Calculated properties

vdW-DF predicts that Cd4ZnSTe4 (Cm) has an effective mass of electrons of 0.05 m_e.
r²SCAN gives Cd2 O6 W1 Zn1 (P21/c) (+4.5% [001]/[010] shear strain) an effective mass of electrons of 0.78 m_e.
rev-vdW-DF2 gives Bi4 Ge1 Se7 (P-3m1) (remark: doubtful: the gap is so narrow that the bands may be inverted) an effective mass of electrons of 0.12 m_e.
EV93 predicts that KGaBr6 (P1) (on the lattice of RbGaBr6) (remark: doubtful: the k-points may have missed a band edge, or a crossing of bands) has an effective mass of electrons of 2.20 m_e.
TASK gives C12H12N2Te2 (P-1) an effective mass of electrons of 1.45 m_e.
LAK gives Mg2 S4 Sn1 (Fd-3m) an effective mass of electrons of 0.19 m_e.
r²SCAN predicts that ordered Hf0.5Zr0.5SiO4 (Cm) has an effective mass of electrons of 2.04 m_e.
r²SCAN predicts that Al3 As4 B2 Sb1 (Cm) has an effective mass of electrons of 0.33 m_e.